r²SCAN+D3(BJ) gives trigonal selenium in P3₁21, No. 152 (under biaxial strain of +3% in the (0001) plane, other dimensions fixed) a reciprocal of the direction-averaged inverse hole effective mass of 0.473 m0, an energy relative to the unstrained structure of 3.743 meV atom⁻¹ and a mean in-plane stress σ_∥ (positive = tensile) of 0.669 GPa. When unstrained Se (trigonal, P3121) is measured, the hole mass is 1.4 m_e (density-of-states).
HSE gives Cd4S2SeTe in P3m1 a calculated VBM–CBM gap of 0.77 eV.